tetragonal YScIn₂N₄ (P4mm, tetragonal), -2% biaxial strain in the (001) plane / vdW-DF3-opt1 / V/N: 12.5 Å3/atom
rhombohedral MgZn₄S₄Se (R3m, rhombohedral), +3% biaxial strain in the (0001) plane / HSE06 / calculated electronic band gap: 2.72 eV
monoclinic HfVSi₂O₇ (C2, monoclinic) / rSCAN (remark: doubtful: it includes the strain energy of another functional's geometry) / formation energy: -3.14 eV/atom
trigonal ScIn₅N₆ (P3m1, trigonal) / PBEsol (remark: doubtful: the gap is so narrow that the bands may be inverted) / directional harmonic mean hole mass ⟨1/m_h*⟩⁻¹: 0.203 m_e